DFT results

Q: What does HSE06 give for a gallium vacancy in CuAu-I ordered GaInAs2 (space group P-4m2, #115) (chemically ordered alloy, most stable configuration at every charge state) (remark: not checked against measurements)?
A: The charge-state -2 relaxation volume, Fermi level pinned to the valence band edge is -11.9 Å^3, the relaxation volume in charge state -2 with the Fermi level at the conduction band minimum is -45.2 Å^3, the ∂E^f/∂ε_biax, (001) plane, tensile ε > 0, q = -2, EF = VBM is 78 meV/%, the min. dE_f/dε over orientations (uniaxial stress ∥ [100], tetragonal cell, tensile ε > 0, q = -2, EF = E_VBM) is 30 meV/% and the strain coefficient of the formation energy (tension positive) for uniaxial loading along [100] of the tetragonal cell with free lateral relaxation, most positive over orientations, charge -2, Fermi level at EV is 46 meV/%.

Task: estimate the HSE06 result for a carbon-on-oxygen substitution paired with a carbon-on-oxygen substitution in β-Ga2O3 (space group C2/m, #12) (lowest-energy configuration for each charge state) (remark: not checked against measurements).
Answer: charge-state -1 relaxation volume, Fermi level pinned to the valence band edge 8.2 Å^3 and relaxation volume in charge state -1 with the Fermi level at the conduction band minimum 0.8 Å^3

Q: What does r²SCAN give for interstitial magnesium in GaP (in the energetically most favorable arrangement on its migration route) (remark: not checked against measurements)?
A: The charge-state +2 relaxation volume, Fermi level pinned to the valence band edge is 20.0 Å^3 and the relaxation volume in charge state +2 with the Fermi level at the conduction band minimum is 13.9 Å^3.

Task: estimate the r²SCAN result for a substitutional titanium atom in Rh (remark: the same calculation in PBEsol missed its lab check).
Answer: Ω_rel 1.1 Å^3, dE_f/dε for biaxial strain in the (111) plane, tension positive -29 meV/% and formation energy change per unit tensile strain under [100] uniaxial stress -8 meV/%

Q: What does DD-r²SCAN give for a tungsten-on-gallium substitution in GaN (lowest-energy configuration for each charge state) (remark: not checked against measurements)?
A: The charge-state +3 relaxation volume, Fermi level pinned to the valence band edge is 8.3 Å^3, the relaxation volume in charge state +3 with the Fermi level at the conduction band minimum is 26.4 Å^3, the ∂E^f/∂ε_biax, (001) plane, tensile ε > 0, q = +3, EF = VBM is -278 meV/% and the strain coefficient of the formation energy for uniaxial stress along [100], tension positive, charge state q = +3, EF = VBM is -94 meV/%.

Task: estimate the PBEsol result for interstitial fluorine in monoclinic HfO2 (in the energetically most favorable arrangement on its migration route) (remark: not checked against measurements).
Answer: charge-state -1 relaxation volume, Fermi level pinned to the valence band edge 5.4 Å^3 and relaxation volume in charge state -1 with the Fermi level at the conduction band minimum 3.9 Å^3

Q: What does PBEsol give for a gallium-on-aluminum substitution paired with an aluminum vacancy in θ-Al2O3 (space group C2/m, #12) (in the energetically most favorable arrangement on its migration route) (remark: a rival form or path lies close; not checked against measurements)?
A: The charge-state -3 relaxation volume, Fermi level pinned to the valence band edge is 4.7 Å^3 and the relaxation volume in charge state -3 with the Fermi level at the conduction band minimum is -16.9 Å^3.

Task: estimate the r²SCAN result for interstitial oxygen in IrSi (space group Pnma, #62) (energetically preferred site, O with 1 Si and 3 Ir neighbors) (remark: rough, from a coarse k-mesh).
Answer: Ω_rel 10.4 Å^3

Task: estimate the HSE06 result for interstitial nickel in Ge (lowest-energy configuration for each charge state).
Answer: V_rel (q = 0) 6.8 Å^3, slope of the defect formation energy versus biaxial strain in the (001) plane (tensile positive) for charge state 0 -40 meV/%, lowest slope of formation energy vs. tensile strain among defect orientations, uniaxial stress along [110], charge 0 -28 meV/% and rate of change of the formation energy with uniaxial-stress tensile strain along [110], q = 0, highest value over orientations -11 meV/%

Q: What does HSE06 give for interstitial hydrogen in c-BN (in the energetically most favorable arrangement on its migration route) (remark: not checked against measurements)?
A: The charge-state -1 relaxation volume, Fermi level pinned to the valence band edge is 4.6 Å^3 and the relaxation volume in charge state -1 with the Fermi level at the conduction band minimum is 4.0 Å^3.

Task: estimate the DD-r²SCAN result for a nitrogen-on-oxygen substitution paired with a nitrogen-on-oxygen substitution in rutile SnO2 (space group P42/mnm, #136) (lowest-energy configuration for each charge state) (remark: not checked against measurements).
Answer: charge-state +2 relaxation volume, Fermi level pinned to the valence band edge 5.6 Å^3 and relaxation volume in charge state +2 with the Fermi level at the conduction band minimum 22.8 Å^3

Q: What does r²SCAN give for a silicon vacancy in MnP-type NiSi (space group Pnma, #62) (remark: not checked against measurements)?
A: The Ω_rel is -4.2 Å^3, the dE_f/dε for biaxial strain in the (001) plane, tension positive is 151 meV/% and the formation energy change per unit tensile strain under [100] uniaxial stress is -1 meV/%.

Task: estimate the r²SCAN result for a germanium-on-aluminum substitution paired with a silicon-on-aluminum substitution in AlN (lowest-energy configuration for each charge state) (remark: not checked against measurements).
Answer: V_rel (q = 0) 5.2 Å^3, slope of the defect formation energy versus biaxial strain in the (001) plane (tensile positive) for charge state 0 45 meV/%, lowest slope of formation energy vs. tensile strain among defect orientations, uniaxial stress along [100], charge 0 11 meV/% and rate of change of the formation energy with uniaxial-stress tensile strain along [100], q = 0, highest value over orientations 27 meV/%

Task: estimate the r²SCAN result for interstitial carbon in NiAl3 (space group Pnma, #62).
Answer: relaxation volume in a 192-site supercell 5.5 Å^3, d_min(defect–Al) 1.99 Å and Q_Bader(C), defect atom -2.88 e

Q: What does HSE06 give for a substitutional ruthenium atom in diamond (C) (lowest-energy configuration for each charge state)?
A: The charge-state -1 relaxation volume, Fermi level pinned to the valence band edge is 12.6 Å^3, the relaxation volume in charge state -1 with the Fermi level at the conduction band minimum is 11.8 Å^3, the ∂E^f/∂ε_biax, (001) plane, tensile ε > 0, q = -1, EF = VBM is -653 meV/%, the lowest slope of formation energy vs. tensile strain among defect orientations, uniaxial stress along [110], charge -1, Fermi level at the valence band maximum is -351 meV/% and the maximum strain derivative of the defect formation energy over orientations, uniaxial tension along [110], charge state -1, Fermi level at the VBM is -295 meV/%.

Q: What does HSE06 give for a boron-on-silicon substitution paired with a silicon-on-nitrogen antisite defect in beta-Si3N4 (space group P63/m, #176) (lowest-energy configuration for each charge state) (remark: not checked against measurements)?
A: The charge-state +2 relaxation volume, Fermi level pinned to the valence band edge is 4.7 Å^3, the relaxation volume in charge state +2 with the Fermi level at the conduction band minimum is 9.1 Å^3, the ∂E^f/∂ε_biax, (001) plane, tensile ε > 0, q = +2, EF = VBM is -344 meV/%, the lowest slope of formation energy vs. tensile strain among defect orientations, uniaxial stress along [100], charge +2, Fermi level at the valence band maximum is -166 meV/% and the maximum strain derivative of the defect formation energy over orientations, uniaxial tension along [100], charge state +2, Fermi level at the VBM is 33 meV/%.

Q: What does DD-r²SCAN give for an iridium-on-silicon substitution in zinc-blende SiGe (chemically ordered alloy, most stable configuration at every charge state) (remark: the same atoms are lower as another defect; the spin is unsure; not checked against measurements)?
A: The charge-state -1 relaxation volume, Fermi level pinned to the valence band edge is -0.6 Å^3, the relaxation volume in charge state -1 with the Fermi level at the conduction band minimum is 2.0 Å^3, the biaxial strain coefficient of the defect formation energy ((001) plane, tensile positive), lowest value over all orientations, charge state -1, Fermi energy at the valence-band edge is -76 meV/%, the maximum dE_f/dε over defect orientations for biaxial tensile strain in the (001) plane, q = -1, EF at the VBM is 44 meV/%, the lowest slope of formation energy vs. tensile strain among defect orientations, uniaxial stress along [110], charge -1, Fermi level at the valence band maximum is -120 meV/% and the maximum strain derivative of the defect formation energy over orientations, uniaxial tension along [110], charge state -1, Fermi level at the VBM is 47 meV/%.

Task: estimate the DD-r²SCAN result for a nickel-on-silicon substitution in 4H-SiC (lowest-energy configuration for each charge state) (remark: not checked against measurements).
Answer: V_rel (q = 0) 1.9 Å^3, slope of the defect formation energy versus biaxial strain in the (001) plane (tensile positive) for charge state 0 -17 meV/%, lowest slope of formation energy vs. tensile strain among defect orientations, uniaxial stress along [100], charge 0 -50 meV/% and rate of change of the formation energy with uniaxial-stress tensile strain along [100], q = 0, highest value over orientations 15 meV/%

Q: What does DD-r²SCAN give for a zirconium-on-yttrium substitution in cubic Y2O3 (space group Ia-3, #206) (lowest-energy configuration for each charge state) (remark: not checked against measurements)?
A: The charge-state -1 relaxation volume, Fermi level pinned to the valence band edge is -0.2 Å^3, the relaxation volume in charge state -1 with the Fermi level at the conduction band minimum is -4.9 Å^3, the biaxial strain coefficient of the defect formation energy ((001) plane, tensile positive), lowest value over all orientations, charge state -1, Fermi energy at the valence-band edge is -3 meV/%, the maximum dE_f/dε over defect orientations for biaxial tensile strain in the (001) plane, q = -1, EF at the VBM is 5 meV/%, the lowest slope of formation energy vs. tensile strain among defect orientations, uniaxial stress along [110], charge -1, Fermi level at the valence band maximum is -33 meV/% and the maximum strain derivative of the defect formation energy over orientations, uniaxial tension along [110], charge state -1, Fermi level at the VBM is 37 meV/%.

Q: What does PBEsol give for a manganese-on-tantalum substitution paired with a tantalum vacancy in θ-TaN (in the energetically most favorable arrangement on its migration route) (remark: not checked against measurements)?
A: The Ω_rel is -6.0 Å^3, the on-site magnetic moment of the solute is 3.0 μB and the defect-induced change in total magnetic moment is 3.2 μB.

Task: estimate the RPBE result for Mg on Ir's site next to a vacancy of Ir in fcc Ir (space group Fm-3m) (in the lowest form on its migration path) (remark: the same calculation in PBEsol missed its lab check).
Answer: Ω_rel -3.7 Å^3

Task: estimate the r²SCAN result for Al_Cu–Cu_i defect pair in AlCu3 (space group Pmmn, #59) (lowest in energy among such arrangements found, b axis longer than a).
Answer: relaxation volume in a 128-site supercell 25.3 Å^3, Bader charge on the Al antisite 1.32 e and net atomic charge of interstitial Cu from Bader analysis -0.97 e

Q: What does r²SCAN give for O substituting for Cu in an off-center position in Cu (space group Fm-3m, #225)?
A: The relaxation volume in a 216-site supercell is 1.1 Å^3, the d_min(defect–Cu) is 2.00 Å, the off-center displacement of the O defect atom is 0.99 Å and the Q_Bader(O), defect atom is -1.06 e.

Task: estimate the RPBE result for a substitutional cobalt atom in Ag (remark: the same calculation in PBEsol missed its lab check).
Answer: Ω_rel -5.9 Å^3, dE_f/dε for biaxial strain in the (111) plane, tension positive 32 meV/% and formation energy change per unit tensile strain under [100] uniaxial stress 4 meV/%

Q: What does DD-r²SCAN give for an arsenic-on-silicon substitution in quartz (SiO2) (space group P3221, #154) (lowest-energy configuration for each charge state) (remark: not checked against measurements)?
A: The charge-state +1 relaxation volume, Fermi level pinned to the valence band edge is -8.4 Å^3, the relaxation volume in charge state +1 with the Fermi level at the conduction band minimum is 12.2 Å^3, the ∂E^f/∂ε_biax, (001) plane, tensile ε > 0, q = +1, EF = VBM is 44 meV/%, the lowest slope of formation energy vs. tensile strain among defect orientations, uniaxial stress along [100], charge +1, Fermi level at the valence band maximum is 13 meV/% and the maximum strain derivative of the defect formation energy over orientations, uniaxial tension along [100], charge state +1, Fermi level at the VBM is 22 meV/%.

Q: What does HSE06 give for an oxygen vacancy in hexagonal La2O3 (lowest-energy configuration for each charge state) (remark: not checked against measurements)?
A: The V_rel (q = 0) is 7.3 Å^3, the slope of the defect formation energy versus biaxial strain in the (001) plane (tensile positive) for charge state 0 is -56 meV/% and the slope of defect formation energy vs. axial tensile strain, uniaxial stress in the [100] direction, q = 0 is -10 meV/%.

Task: estimate the DD-r²SCAN result for a substitutional silver atom in Si (lowest-energy configuration for each charge state) (remark: the spin is unsure).
Answer: charge-state +1 relaxation volume, Fermi level pinned to the valence band edge 5.2 Å^3, relaxation volume in charge state +1 with the Fermi level at the conduction band minimum 2.5 Å^3, ∂E^f/∂ε_biax, (001) plane, tensile ε > 0, q = +1, EF = VBM -41 meV/%, lowest slope of formation energy vs. tensile strain among defect orientations, uniaxial stress along [110], charge +1, Fermi level at the valence band maximum -49 meV/% and maximum strain derivative of the defect formation energy over orientations, uniaxial tension along [110], charge state +1, Fermi level at the VBM 11 meV/%

Q: What does r²SCAN give for a gallium-on-cobalt substitution in CoSi (space group P213, #198)?
A: The relaxation volume in a 216-site supercell is 7.1 Å^3, the d_min(defect–Si) is 2.46 Å, the off-center displacement of the Ga defect atom is 0.07 Å and the Q_Bader(Ga), defect atom is 0.38 e.

Q: What does DD-r²SCAN give for a sulfur vacancy in zinc-blende ZnS (lowest-energy configuration for each charge state) (remark: not checked against measurements)?
A: The charge-state +2 relaxation volume, Fermi level pinned to the valence band edge is 21.0 Å^3, the relaxation volume in charge state +2 with the Fermi level at the conduction band minimum is 40.7 Å^3, the ∂E^f/∂ε_biax, (001) plane, tensile ε > 0, q = +2, EF = VBM is -84 meV/% and the strain coefficient of the formation energy for uniaxial stress along [110], tension positive, charge state q = +2, EF = VBM is -43 meV/%.

Task: estimate the r²SCAN result for a phosphorus-on-ruthenium substitution in AlRu (space group Pm-3m, #221).
Answer: relaxation volume in a 216-site supercell 2.2 Å^3, d_min(defect–Al) 2.49 Å, off-center displacement of the P defect atom 0.34 Å and Q_Bader(P), defect atom -1.22 e

Q: What does RPBE give for a beryllium-on-titanium substitution in C54 TiSi2 (remark: not checked against measurements)?
A: The Ω_rel is -2.4 Å^3, the dE_f/dε for biaxial strain in the (001) plane, tension positive is 41 meV/% and the formation energy change per unit tensile strain under [100] uniaxial stress is 52 meV/%.

Task: estimate the PBEsol result for a cobalt-on-aluminum substitution in beta-AlNi (remark: not checked against measurements).
Answer: Ω_rel -2.9 Å^3, on-site magnetic moment of the solute 1.2 μB, defect-induced change in total magnetic moment 1.5 μB, dE_f/dε for biaxial strain in the (001) plane, tension positive 22 meV/% and formation energy change per unit tensile strain under [100] uniaxial stress 7 meV/%